First-principles data

Compound  Space group  System  Theory  Surface energy per unit area [J m-2]
KAgSe  P4/nmm  (001)-oriented surface, outermost layer K, subsurface Se  r²SCAN+rVV10  0.25
B11 TiAu  P4/nmm  (100) surface, ending in half a plane of TiAu over TiAu  r2SCAN meta-GGA  2.04
Mg3Mn2Al18  Fd-3m  (110) surface, ending in half a plane of MgMn over 2 Al  r2SCAN meta-GGA  1.13
Rb2CdCl4  I4/mmm  (101)-oriented surface, outermost layer half a layer of Cl, subsurface Rb  r²SCAN+rVV10  0.30
Zr2Te  C2/m  (001)-oriented surface, outermost layer Zr, subsurface Te  r²SCAN+rVV10  0.76
PuIn3  Pm-3m  (111)-oriented surface, outermost layer PuIn3, subsurface PuIn3  r2SCAN meta-GGA  0.88
SiB3  Imma  (010)-oriented surface, outermost layer half a layer of Si, subsurface Si  r2SCAN meta-GGA  2.07
scheelite-type LiScF4  -  (101)-oriented surface, outermost layer F, subsurface F, Li and F  r2SCAN meta-GGA  0.77
Pt3Ga  I4/mcm  (110) surface, ending in half a plane of Pt over Pt  r2SCAN meta-GGA  2.06
Pd3(AsO4)2  P-1  (11-1)-oriented surface, outermost layer O, subsurface O and As  r2SCAN meta-GGA  0.66
Ba6ZrO8  Fm-3m  (110) surface, ending in half a plane of Ba over 2 O  r2SCAN meta-GGA  0.71
MoPt  Pmma  (001) surface, ending in Pt over Mo  r2SCAN meta-GGA  2.38
Nb4NiSi  P4/mcc  (001)-oriented surface, outermost layer half a layer of NiSi, subsurface 4 Nb  r2SCAN meta-GGA  2.67
B27 YCu  -  (001)-oriented surface, outermost layer YCu, subsurface YCu  r2SCAN meta-GGA  1.30
Sm2SCl4  C2/c  (110)-oriented surface, outermost layer Cl, subsurface SmCl2  r2SCAN meta-GGA  0.43
Er3CuSnS7  P63  (10-10) surface, ending in half a plane of Cu over S  r2SCAN meta-GGA  0.59
Fe3Al8  C2/c  (110)-oriented surface, outermost layer Al, subsurface FeAl  r2SCAN meta-GGA  1.81
NiCu  R-3m  (01-12)-oriented surface, outermost layer 0.5 Cu (out of NiCu), subsurface NiCu0.5 (out of NiCu) and NiCu  r2SCAN meta-GGA  2.15
Ti2C  Fd-3m  (111)-oriented surface, outermost layer half a layer of C, subsurface 4 Ti  r2SCAN meta-GGA  2.73
CaMg2Bi2  P-3m1  (0001)-oriented surface, outermost layer Mg, subsurface Bi  r²SCAN+rVV10  0.65
Sr2ZnBiP  P21/m  (001)-oriented surface, outermost layer Sr, subsurface Bi  r²SCAN+rVV10  0.63
HfSb  P213  (110)-oriented surface, outermost layer Sb, subsurface HfSb  r2SCAN meta-GGA  1.21
Ru2O5  C2/c  (100)-oriented surface, outermost layer half a layer of O, subsurface O and Ru  r2SCAN meta-GGA  1.10
ordered Cd0.5Zn0.5S  Pmc21  (010)-oriented surface, outermost layer S, subsurface Zn  r2SCAN meta-GGA  0.46
γ-TeO2  P212121  (011)-oriented surface, outermost layer Te, subsurface 2 O  r2SCAN meta-GGA  0.35
ScTaO4  Pnc2  (010)-oriented surface, outermost layer O, subsurface O and ScTa  r2SCAN meta-GGA  1.80
NiMn(SeO4)2  P-3m1  (0001)-oriented surface, outermost layer O, subsurface half a layer of Mn and Se  r²SCAN+U  0.45
LaZnGa  P63/mmc  (0001)-oriented surface, outermost layer half a layer of La, subsurface ZnGa  r2SCAN meta-GGA  1.16
YFe2Si2  I4/mmm  (101)-oriented surface, outermost layer half a layer of Y, subsurface Fe  r2SCAN meta-GGA  1.99
hcp Re  P63/mmc  (0001) surface, ending in Re over Re  r2SCAN meta-GGA  2.77
ScZn2  P63/mmc  (10-11)-oriented surface, outermost layer half a layer of Zn, subsurface ScZn  r2SCAN meta-GGA  1.53
LaPdCd2  Cmcm  (001)-oriented surface, outermost layer Cd, subsurface LaPd  r2SCAN meta-GGA  1.04